DFT results

PET-MAD-S 1.6 (machine-learned potential) run on CaBe₅As₄ (space group P3̄m1) (remark: without LO-TO splitting) finished: ω_max(Γ) = 503 cm^-1
PET-OMat-S (machine-learned potential) run on Mg2Zn3CdS2Se4 (space group P1), -4.5% biaxial strain in the (100) plane (remark: without LO-TO splitting) finished: ω_max(Γ) = 369 cm^-1